Calculated properties

[r2SCAN-L] BaIr2Sn2 intermetallic (space group Cmme, no. 67), germanium-for-tin substitution (4-fold site), 1 in 12: DOS within ~0.4 eV of EF = 0.584 states/eV per atom
[PBEsol] calcium magnesium indium oxide (Ca2MgInO) (space group P4/mmm, no. 123): DOS within ~0.4 eV of EF = 0.327 states/eV per atom, highest zone-center phonon frequency of the computed cell = 373.0 cm^-1
[r2SCAN+SOC] Au3Al2 intermetallic (space group Pnma, no. 62), indium-for-gold substitution (next to 6 Al and 4 Au), 1 in 24: DOS within ~0.4 eV of EF = 0.214 states/eV per atom
[HSE12s] barium iridium tin silicide (Ba2Ir2SnSi) (space group P4mm, no. 99), neutral barium-site vacancy (next to 4 Ir and 4 Sn), 24-atom cell: DOS within ~0.4 eV of EF = 0.467 states/eV per atom
[vdW-DF2] Sr2Pd2In3 intermetallic (space group C2/m, no. 12), tin-for-indium substitution (4-fold site), 1 in 12: DOS within ~0.4 eV of EF = 0.512 states/eV per atom
[rVV10] titanium molybdenum niobium sulfide (TiMo2NbS8) (space group Imm2, no. 44), neutral oxygen interstitial, 24-atom cell: DOS within ~0.4 eV of EF = 0.246 states/eV per atom, total spin moment per cell = 0.000 μ_B, largest local magnetic moment (spin contribution) = 0.000 μ_B
[HSE06] Ta5NbW3Ru3 intermetallic (space group Pm, no. 6), neutral ruthenium-site vacancy (site 1 of 3), 24-atom cell (remark: doubtful: the average over energy may be far from the value at the Fermi level itself, and can even change the other way): DOS within ~0.4 eV of EF = 0.320 states/eV per atom
[PBEsol] CsCl-type NiMn, tungsten-for-manganese substitution, 12.5% W: DOS within ~0.4 eV of EF = 1.060 states/eV per atom, spin polarization around the Fermi energy = -30.35 %, total spin moment per cell = 28.48 μ_B, largest local magnetic moment (spin contribution) = 3.471 μ_B
[LDA] tantalum niobium selenide (Ta3Nb2Se4) (space group Cm, no. 8): DOS within ~0.4 eV of EF = 0.544 states/eV per atom
[PBEsol] Ti10Sn7 (space group P-31m): DOS within ~0.4 eV of EF = 0.884 states/eV per atom
[r2SCAN+SOC] SrLaIr intermetallic (space group P3m1, no. 156), neutral iridium-site vacancy, 27-atom cell: DOS within ~0.4 eV of EF = 0.605 states/eV per atom
[HSE06] Pd13B2 (space group P-1): DOS within ~0.4 eV of EF = 0.582 states/eV per atom